r2SCAN gives CsAuCdSe2 (Cmme) (+0.75% biaxial strain in the (001) plane) a static εr of 10.
MS-PBEl gives MgCoB (P4/nmm, no. 129) (remark: doubtful: it includes the strain energy of another functional's geometry) an E_f of -0.2 eV atom⁻¹.
PET-OMat-S (machine-learned potential) predicts that Cd6ZnSe7 (R3m, no. 160) has a softest optical mode frequency at q = 0 (negative if unstable) of 19.55 1/cm.
LDA gives HfSnSe2Te2 (P-3m1) a density of states within about 0.2 eV of the Fermi energy of 0.177 states/eV per atom.